Computed values

According to a mean-field microkinetic model on rev-vdW-DF2 (worse than guessing on published processes), thermal atomic layer deposition of Ru on Ru(0001) using Ru(CO)5, HI and H2, pulsed in that order (doses: 10 Pa for 2 s then 100 Pa for 10 s then 100 Pa for 10 s, with 5 s purges) (remark: this model missed its lab check; the model has no sink for the precursor's carbon, so any that stays limits growth; unlimited, CVD-like growth from an endless supply of gas, with solid C favoured) has a net Ru growth per cycle (100 °C) of 2.8 atoms/nm², a net Ru growth per cycle (200 °C) of 2000 atoms/nm², a net Ru growth per cycle (300 °C) of 130000 atoms/nm² and a net Ru growth per cycle (400 °C) of 130000 atoms/nm².

According to a mean-field microkinetic model on RPBE//rev-vdW-DF2 (worse than guessing on published processes), RuSi thermal ALD (RuH2(PF3)4/purge/Si2H6/purge) on RuSi(110) (CsCl-type, Ru/Si-terminated) (doses: 10 Pa for 2 s then 100 Pa for 10 s, with 5 s purges) (remark: this model missed its lab check; growth from the precursor alone may be false; no growth of RuSi; that may be false, as this functional puts deposition too far uphill) has a net Ru growth per cycle (100 °C) of 0.00 atoms/nm², a net Si growth per cycle (100 °C) of 0.00 atoms/nm², a net Ru growth per cycle (200 °C) of 0.00 atoms/nm², a net Si growth per cycle (200 °C) of 0.00 atoms/nm², a net Ru growth per cycle (300 °C) of 0.00 atoms/nm² and a net Si growth per cycle (300 °C) of 0.00 atoms/nm².